{"compound": "Rh2MoW", "space_group": "Pmmm", "method": "HISS", "remark": "doubtful", "⟨vF⟩ [10⁵ m/s]": 8.212}
{"compound": "GaLiNiCa", "space_group": "R3m", "system": "using the SrNiLiGa cell parameters", "method": "DFT-PBEsol", "remark": "doubtful", "⟨vF⟩ [10⁵ m/s]": 4.300}
{"compound": "Sn2InAu", "space_group": "P4mm", "method": "DFT-PBEsol", "remark": "doubtful", "⟨vF⟩ [10⁵ m/s]": 8.651}
{"compound": "Pt3La", "space_group": "Pm-3m", "system": "using the LaSn3 cell parameters", "method": "DFT-r2SCAN", "remark": "doubtful", "⟨vF⟩ [10⁵ m/s]": 3.697}
{"compound": "ScNb2Al", "space_group": "P4/mmm", "method": "DFT-HSE06", "remark": "doubtful", "⟨vF⟩ [10⁵ m/s]": 3.184}
{"compound": "InCu2", "space_group": "R3m", "system": "using the Ag2In cell parameters", "method": "DFT-r2SCAN", "remark": "doubtful", "⟨vF⟩ [10⁵ m/s]": 9.337}
{"compound": "Sn2Pd", "space_group": "Fm-3m", "system": "under uniaxial strain of +3% in the [001] direction", "method": "DFT-HSE06", "⟨vF⟩ [10⁵ m/s]": 11.30}
{"compound": "CaY2Ru", "space_group": "P4/mmm", "method": "LAK", "remark": "doubtful", "⟨vF⟩ [10⁵ m/s]": 3.187}
{"compound": "Sc2TeS", "space_group": "R3m", "system": "(11-20) plane strained biaxially by -2%", "method": "vdW-DF", "⟨vF⟩ [10⁵ m/s]": 2.412, "energy relative to the unstrained structure [meV atom⁻¹]": 8.676, "mean in-plane stress σ∥ (positive = tensile) [GPa]": -3.175}
{"compound": "AlCu2Ta", "space_group": "P4/mmm", "system": "using the TaRh2Al cell parameters", "method": "DFT (LDA)", "remark": "doubtful", "⟨vF⟩ [10⁵ m/s]": 5.734}
{"compound": "BiSnAu", "space_group": "F-43m", "method": "rSCAN", "⟨vF⟩ [10⁵ m/s]": 7.384}
{"compound": "BaSbAs", "space_group": "P3m1", "method": "r2SCAN+D3(BJ)", "remark": "doubtful", "⟨vF⟩ [10⁵ m/s]": 6.611}
{"compound": "Ag2InAu", "space_group": "P4/mmm", "method": "WC", "remark": "doubtful", "⟨vF⟩ [10⁵ m/s]": 9.812}
{"compound": "YLa2Sc", "space_group": "I-4m2", "method": "DFT-r2SCAN", "⟨vF⟩ [10⁵ m/s]": 2.491, "ħω_p (directional average) [eV]": 3.293, "basal-plane Drude plasma energy ħω_p [eV]": 3.452, "c-axis Drude plasma frequency [eV]": 2.949, "directionally averaged resistivity–mean free path product [10⁻¹⁶ Ω m²]": 13.53, "(ρλ)_ab [10⁻¹⁶ Ω m²]": 12.20}
{"compound": "Zn2CuCd", "space_group": "P4/mmm", "system": "using the AgCuZn2 cell parameters", "method": "DFT-PBEsol", "remark": "doubtful", "⟨vF⟩ [10⁵ m/s]": 14.45}
{"compound": "AlInTaHf", "space_group": "P4mm", "method": "WC+SOC", "remark": "doubtful", "⟨vF⟩ [10⁵ m/s]": 3.969}